DFT results

With HSE06 on r²SCAN+rVV10 geometries, we obtain for 2H-WSe2 (P63/mmc) with Cl on 6.25% of the Se sites (2.0×10²¹ cm⁻³) (bulk layered crystal, periodic array of neutral dopants, at the undoped r2SCAN+rVV10 lattice, no spin-orbit coupling) (remark: not checked against measurements) a fourth-lowest split CBM level, shift on doping of 0.159 eV and a spectral weight of the 4th-lowest sublevel of the split conduction band minimum of 11 %.
With r²SCAN on r²SCAN+rVV10 geometries, we obtain for 2H-WSe2 (P63/mmc) doped on the Se site to O/(O + Se) = 6.25% (2.0×10²¹ cm⁻³) (layered bulk crystal, periodic neutral dopants, pristine r2SCAN+rVV10 cell, no SOC) (remark: not checked against measurements) a fourth-lowest split CBM level, shift on doping of 0.271 eV and a spectral weight of the 4th-lowest sublevel of the split conduction band minimum of 19 %.
With TASK on r²SCAN geometries, we obtain for Mg-doped 4H-SiC (P6₃mc, 1.56% of C sites substituted, 7.6×10²⁰ cm⁻³) (supercell with periodic neutral dopants, hexagonal site, 4 nearest-neighbour Si, lattice vectors of the undoped host (r2SCAN), site symmetry m, scalar-relativistic (no SOC)) (remark: not checked against measurements; another form is close in energy, and other methods may prefer it) a shift on doping of the fourth-lowest level into which the conduction band edge splits (minority spin) of 0.294 eV and a spectral weight of the fourth-lowest level into which the conduction band edge splits (minority spin) of 8 %.